orthorhombic Ca<sub>2</sub>CdP<sub>2</sub> [#36], holes by r2SCAN + spin-orbit coupling -> (S²σ/τ)_max at T = 300 K subject to abs(S) ≥ 100 μV/K 3.7 ×10¹⁰ W/(m K² s), (S²σ/τ)_max at T = 600 K subject to abs(S) ≥ 100 μV/K 23 ×10¹⁰ W/(m K² s)